Task: estimate the PET-OMAD-S (machine-learned potential) result for Li1 Mg2 Pt1 in #225.
Answer: shear modulus (Hill average) 34.57 GPa, Young's modulus (Hill average) 89.36 GPa, elastic constant C11 95.46 GPa, elastic constant C12 59.87 GPa, elastic constant C44 53.82 GPa and Poisson's ratio (Hill average) 0.292

Q: What does RPBE give for As1 Cl1 Mn2 in #99 (remark: doubtful)?
A: The density of states within about 0.4 eV of the Fermi level is 0.283 states/eV per atom.